r2SCAN+rVV10 predicts that cuprite cuprous oxide (111) covered by rhombohedral aluminum carbide (0001) has a W<sub>sep</sub> of 1.67 J m⁻², a shortest film–substrate distance of 1.84 Å and a dipole potential step across the interface of -0.90 eV.
r2SCAN+rVV10 gives B1 potassium fluoride (100) covered by t-HfO<sub>2</sub>(001) a W<sub>sep</sub> of 0.86 J m⁻², a shortest film–substrate distance of 2.50 Å and a dipole potential step across the interface of 2.81 eV.
r2SCAN+rVV10 with HSE06 band edges predicts that orthorhombic silver metasilicate (001)/orthorhombic Ca<sub>3</sub>GeO(100) has a VBO (film relative to the substrate) of -2.55 eV and a CBO (film relative to the substrate) of -1.14 eV.
r2SCAN+rVV10 predicts that thortveitite-structured scandium disilicate (110) covered by bismuth(0001) (remark: this method failed a lab check: a work of adhesion's change between two substrates) has a W<sub>sep</sub> of 0.27 J m⁻², an adhesion energy W<sub>ad</sub> (capped at twice the metal's surface energy) of 0.27 J m⁻² and a Young–Dupré contact angle of 98 °.
r2SCAN+rVV10 predicts that Fm-3m Ir2P(100) on P-3m1 Ba3MgNb2O9(01-11) (remark: this method failed a lab check: work of separation) has a W<sub>sep</sub> of 3.35 J m⁻².
r2SCAN+rVV10 gives zircon-type zirconium silicate (100) covered by hexagonal hafnium(10-11) (remark: this method failed a lab check: work of separation) a W<sub>sep</sub> of 1.92 J m⁻².
r2SCAN meta-GGA gives crystalline W3AlN4 on amorphous HfO2 (remark: a learned potential made the glass; this method failed its lab check) an effective gate work function φ<sub>m</sub>,eff of 4.209 eV.
HSE06 + spin-orbit coupling gives GaAs<sub>1−x</sub>Sb<sub>x</sub> (x = 0.375)/Al<sub>0.25</sub>Ga<sub>0.75</sub>As<sub>0.5</sub>Sb<sub>0.5</sub>, strained to InP (001) a CBO (second layer relative to the first layer) of 0.319 eV, a VBO (first layer relative to the second layer) of 0.103 eV, a calculated band gap E<sub>g</sub> of the first layer of 0.637 eV and a calculated band gap E<sub>g</sub> of the second layer of 1.060 eV.